When the (11-20) surface of PbSb2O6-type CaSb2O6 (P-31m) (8.0 Å film) is calculated with GGA-PBE, the valence band maximum below the vacuum level is 7.12 eV.